DFT results

We ran MACE-MPA-0 (machine-learned potential) on CuN2Na5 (space group I4/mmm, No. 139) and found that its average volume per atom is 23.5 A^3/atom.